First-principles data

| compound | system | functional | remark | result |
|---|---|---|---|---|
| bare AlN(10-10) surface with no adsorbates | band of the antisymmetric N-C stretch of CH3 bonded to N (one mode per cell) at the reacting site after the step SiMe3(NMe2) → SiMe3* + NMe2*, 0.9 nm² cell | r²SCAN+rVV10 | the product may have lower forms | wave number (harmonic) 1167 cm⁻¹; harmonic band position after H → D exchange 1164 cm⁻¹ |
| α-gallium(III) nitride | complex formed by B replacing Ga and Fe replacing Ga, net spin 4 μB at charge +1 and 5 μB at charge 0 | DD-r²SCAN + one-dimensional multiphonon theory with HSE06 coupling | may be a broken-symmetry spin state; from an extrapolated curve; such values missed their lab check badly, and real capture can be far faster | hole trapping cross-section at 300 K, direct multiphonon mechanism, trap charge 0 before capture 2.2e-15 cm² |
| gaseous IrCp(NCMe) | name: (acetonitrile)(cyclopentadienyl)iridium | B2GP-PLYP-D3(BJ)//ωB97X-D3(BJ) | not checked against measurements; the ion may have a lower form | EA_ad 0.55 eV |
| H2O2/GaAs(110) adsorption system with a bare substrate | coverage 0.74 per nm², intact | r²SCAN+rVV10 | at best metastable, as a reacted form is lower in r2SCAN+rVV10 | adsorption-induced deformation energy of the surface 0.13 eV; energy cost of distorting the adsorbate from its free geometry to its adsorbed geometry 0.12 eV; interaction term of the adsorption energy, with adsorbate and surface in their deformed geometries -1.17 eV; nonlocal dispersion component of E_ads -0.15 eV; adsorption ΔZPE 0.04 eV; highest harmonic wavenumber of the adsorbate 3369 cm⁻¹ |
| rutile (titania) | W replacing Ti, net spin 1 μB at charge +1 and 2 μB at charge 0 | HISS | depends on the cell's size; from an extrapolated curve; such barriers missed their lab check, and real ones can be far lower | classical thermal barrier for electron capture from the 1D configuration-coordinate model, starting charge state +1 0.03 eV; nonradiative electron capture barrier in the Marcus approximation, charge state +1 before capture 0.02 eV |
| gaseous Si2HCl5 | name: pentachlorodisilane | G0W0@ωB97X-D3(BJ)//ωB97X-D3(BJ) | - | ionisation energy of occupied level 7, counted from the highest, degenerate levels grouped 14.6 eV; ionisation energy of occupied level 8, counted from the highest, degenerate levels grouped 15.0 eV; ionisation energy of occupied level 9, counted from the highest, degenerate levels grouped 17.5 eV; ionisation energy of occupied level 10, counted from the highest, degenerate levels grouped 18.9 eV |
| hydroxylated (101) face of α-cristobalite SiO2 with 4.9 OH nm⁻² present as single silanols | band of the O-H stretch of weakly hydrogen-bonded OH bonded to Si (the lower in wavenumber of 2 such; one mode per cell) at the reacting site before the step O-H* + Si(nPr)Cl3 → O-Si(nPr)Cl2* + HCl, 1.6 nm² cell | rev-vdW-DF2 | not checked against measurements | surface-normal component of the infrared intensity per cell 17 km/mol |
| one additional Ar atom incorporated in an amorphous Ru50Ta50 matrix | in one cell, at the highest saddle of the easiest endless path, with nearby atoms Ru 2.32, Ta 2.34, Ru 2.39, Ta 2.70 Å away | DFT (r2SCAN) | a learned potential made the glass | QTAIM charge on Ar -0.27 e; Ar partial volume (approx.) 25.4 Å3; maximum atomic displacement in the host (occurring for Ru) 1.53 Å |
| SiH3Cl(a) → SiH2Cl(a) + H(a) on Si-terminated t-MoSi2(112) predosed to a coverage of 19.4 Mo atoms/nm² | 1.24 nm² cell | rev-vdW-DF2 | this method missed its lab check on clean surfaces' barriers; the path may rise further; only an estimate, as no saddle converged | TS energy vs. gas-phase reactant -0.68 eV |
| nitrogen substituting for oxygen near the interface of amorphous SiO2 on amorphous InGaZnO4 | 2.5 Å into the amorphous InGaZnO4 from interface 1, at a site bonded to 1 Ga + 1 In + 1 Zn | hybrid DFT (HSE06) | one site in one model; this method missed its lab check | one third of the trace of the 14N hyperfine tensor A, atom with the most spin, charge state +3 19.8 MHz |
| a-In–Ga–Zn–O with cation ratio In:Ga:Zn = 2:1:2 | O atom (of a hydroxyl; neighbours Zn at 1.93 Å (which has 4 O), Zn at 1.96 Å (4 O); H at 0.985 Å; 0.99 Å from the defect) at interstitial H (charge -1; as a hydroxyl; nearest metals Zn at 2.4 Å, In at 2.5 Å, Zn at 2.6 Å, Zn at 3.0 Å and In at 3.0 Å) | DFT (r2SCAN) | such values missed their lab check; a learned potential made the glass; it may ionize in a larger cell; metals trap two of the electrons, and in HSE06 such forms are almost never as stable as charge +1; includes a lasting rearrangement of the glass; the sign means little, as η is near 1 | ¹⁷O quadrupole coupling constant (C_Q) -5.84 MHz; EFG asymmetry parameter η 0.98 |
| bare rutile SnO2(110) | ordered monolayer of the carboxylic acid C7HF5O2 (R-COOH → RCOO* + H*, R = pentafluorophenyl, H* on a surface anion), 1.86 molecules per nm², 2 per cell | r²SCAN+rVV10 on rev-vdW-DF2 geometries | not checked against measurements; sensitive to the slab's thickness | average reaction energy per adsorbate (uncoated surface and gas as reference, negative = favourable) -3.31 eV |
| HCOOH* decomposition to CHOH* + O* over Ru(10-15) in the presence of coadsorbed ethylcyclopentadienyl (EtCp) at 1.8 nm⁻² | 1.69 nm² cell | rev-vdW-DF2 | this method missed its lab check on clean surfaces' barriers; any barrier to entering the layer is left out | TS energy vs. gas-phase reactant -0.48 eV |
| β-Si3N4(0001) with 6.0 NH2 and 6.0 NH per nm² | reaction N-H* + Cu(hfac)2 → N-Cu(hfac)* + Hhfac (first ligand exchange), 1.50 nm² cell | r²SCAN+rVV10 | - | TS distance between the H and O atoms that become bonded 1.02 Å; TS distance between the Cu and N atoms that become bonded 1.83 Å; TS bond length of the N–H bond that is cleaved 1.74 Å; TS bond length of the shorter of the two Cu–O bonds that are cleaved 2.28 Å; TS bond length of the longer of the two Cu–O bonds that are cleaved 3.20 Å; lower limit of the transition-state imaginary frequency 68 cm⁻¹ |
| amorphous HfO2 surface with 6.7 OH groups per nm² | band of the O-H stretch of OH bonded to Hf and Mo (one mode per cell) at the reacting site after the step O-H* + MoO2Cl2 → O-MoO2Cl* + HCl, 1.2 nm² cell | rev-vdW-DF2 | one small patch, and a learned potential made the glass; the product may have lower forms | mean bond distance of the stretching bonds 0.979 Å |
| reaction Ni(dmap)2* → Ni(dmap)* + dmap* on Al/Ni-terminated NiAl(110) precovered with 11.0 H per nm² | 1.64 nm² cell, dmap: 1-dimethylamino-2-propoxide | harmonic transition-state theory on optB88-vdW//rev-vdW-DF2 | the same calculation in rev-vdW-DF2 missed its lab check on clean surfaces' barriers; the barrier may be far too high, as the path may not begin at the reactant's lowest pose; the saddle has no imaginary mode on a rigid slab; the surface itself rearranges; a lower path may have been missed; any barrier to entering the layer is left out; DFT didn't follow the whole path; may be too fast, as any rise to the separated fragments isn't counted | log₁₀ of the reaction probability per gas-surface collision at 300 °C, without blocking by the layer 0.0 |
| Ta(110) with its terrace covered by 0.8 Br per nm² | etch step *TaBr + *Br → TaBr2(g) (the Ta is an adatom, and takes Br from the terrace), 1.23 nm² cell | r²SCAN+rVV10 | not checked against measurements; the open-shell product is less sure | overall activation energy with desorption included, taken as the largest climb from any state to a later one 6.53 eV |
| diffusion of the interstitial C along the coincidence interface of Al-terminated θ-CuAl2(001) with N-terminated WC-type TaN(0001) | matched at 3:15 surface cells, rotated by 15°, TaN strained by 0.1% and -3.7% | RPBE | the same calculation in r2SCAN missed its lab check; an idealized interface; metastable, as the host can rebuild around the defect | barrier height for diffusive migration along [010] 1.22 eV; barrier height for diffusive migration along [-100] 1.22 eV; lowest-direction migration energy relative to bulk 0.45 eV; migration barrier in the easiest direction minus the bulk's, plus the segregation energy -0.02 eV |
| reactant complex of the gas-phase ligand exchange Ni(CH2CHCH2)Cp + Ga(CH3)3 → Ni(CH3)Cp + Ga(CH2CHCH2)(CH3)2 | singlet | r²SCAN-D4//ωB97X-D3(BJ) | not checked against measurements | enthalpy minus the summed enthalpies of the isolated reactants, all at 298 K -24.2 kJ mol⁻¹ |
| bare WC(0001), ending in W | ordered monolayer of the carboxylic acid C9H18O2 (R-COOH → RCOO* + ½ H2, R = octyl), 4.55 molecules per nm², 1 per cell | BEEF-vdW on rev-vdW-DF2 geometries | not checked against measurements | substrate work function before coating 5.09 eV |
| the gas-phase dissociative ionization e⁻ + MgCp2 → MgCp⁺ + Cp + 2 e⁻ | - | CCSD(T)//ωB97X-D3(BJ) | not checked against measurements | E_th (thermochemical, 0 K) 10.10 eV |
| gaseous GeMe3(NEt2) | name: (diethylamino)trimethylgermane | G0W0@ωB97X-D3(BJ)//ωB97X-D3(BJ) | - | ionisation energy of occupied level 13, counted from the highest, degenerate levels grouped 16.8 eV; ionisation energy of occupied level 14, counted from the highest, degenerate levels grouped 18.9 eV |
| a-Ga-Zn-O (cation ratio Ga:Zn = 5:1) | Ga atom (bonded to 4 O; 3.88 Å from the defect) at an O vacancy holding one H (charge +1; as H on metal; the missing O was bonded to 2 Ga and 1 Zn; nearest metals Ga at 1.6 Å, Zn at 2.3 Å, Ga at 2.8 Å, Ga at 2.8 Å and Ga at 3.2 Å) | DFT (r2SCAN) | such values missed their lab check; a learned potential made the glass; the sign means little, as η is near 1 | quadrupole interaction constant C_Q of the ⁷¹Ga nucleus 12.0 MHz; EFG asymmetry parameter η 0.94 |
| bare amorphous Al2O3 | Cl atom (bonded to B) of intact adsorbed BCl3, coverage 0.90 per nm² | HSE06 ΔSCF on r²SCAN+rVV10 geometries | its lab check passed, but had no case like this; one small patch, and a learned potential made the glass; at best metastable, as a reacted form is lower; a bond of the surface opens | Cl 2p3/2 binding energy (referenced to the vacuum level of the adsorbate-free surface, calibrated to one measured line) 205.18 eV |
| Co on Si's site near the interface of pseudomorphic Si0.75Ge0.25 on Si(001) | 2.1 Å into the Si0.75Ge0.25 from interface 1, at a site bonded to 4 Si | TASK | one site in one model; one charge is only metastable; not converged with the cell's size | Fermi level position above the Si0.75Ge0.25 VBM where the stable charge state changes between +1 and 0 -0.01 eV |
| antipolar o-Hf0.75Zr0.25O2 (Pbca) with 12.5% Al cation substitution compensated by 3.12% vacancies on the O sublattice | stress-free, one quasi-random Hf21Zr7Al4O62 cell | r²SCAN+rVV10 | not checked against measurements | energy relative to the polar orthorhombic Pca2_1 phase 1.9 meV per formula unit |
| one Cs atom on free-standing monolayer GaS with one S vacancy in the upper face | at the transition state for passing through | r²SCAN+rVV10 | - | E_def(sheet) 5.10 eV |
| regular Hf atom (as a self-trapping site) near the interface of HfO2/SiO2 on Si(001) | 0.7 Å into the amorphous SiO2 from interface 2, the first interface of SiO2 with HfO2, at a site bonded to 5 O, Fermi level at the VBM of Si | DFT (r2SCAN) | one site in one model; not checked against measurements | formation energy relative to the as-built neutral site at charge 0 0.00 eV |
| a-Ga-Zn-O (cation ratio Ga:Zn = 1:1) | O atom (bonded to 3 Ga and 1 Zn; to 2 Ga and 1 Zn without the defect; 2.88 Å from the defect) at interstitial H (charge -1; as a hydroxyl; nearest metals Zn at 2.4 Å, Zn at 2.5 Å, Ga at 2.6 Å, Zn at 2.7 Å and Ga at 2.9 Å) | LAK on r²SCAN geometries | such values missed their lab check; a learned potential made the glass; metals trap two of the electrons; the sign means little, as η is near 1 | ¹⁷O quadrupole coupling constant (C_Q) -2.93 MHz |
| unpassivated (110) face of rutile-structured GeO2 | ordered monolayer of the sulfonic acid C10H5F17O3S (R-SO3H → RSO3* + H*, R = 1H,1H,2H,2H-perfluorodecyl, H* on a surface anion), 3.74 molecules per nm², 2 per cell | BEEF-vdW on rev-vdW-DF2 geometries | not checked against measurements; sensitive to the slab's thickness | average reaction energy per adsorbate (uncoated surface and gas as reference, negative = favourable) -2.27 eV |
| bare Ni(111) | ordered monolayer of the thiol C11H24OS (R-SH → RS* + ½ H2, R = 11-hydroxyundecyl) | BEEF-vdW on rev-vdW-DF2 geometries | this kind of calculation missed its lab check | grafting density σ with minimum energy per molecule (σ = 3.85, 4.81 or 5.5) 5.50 molecules/nm² |
| gas-phase abstraction reaction between Cu(Me-amd) and oxygen atoms producing Cu(CH3NC(CH2)NCH3) plus OH | Me-amd: N,N'-dimethylacetamidinate | PBE0-D3(BJ)//ωB97X-D3(BJ) | the same calculation in ωB97M-V missed its lab check on activation energies; the saddle lies below the separated products | Δ‡H at 298 K (triplet PES, referenced to separated reactants) -143.6 kJ mol⁻¹ |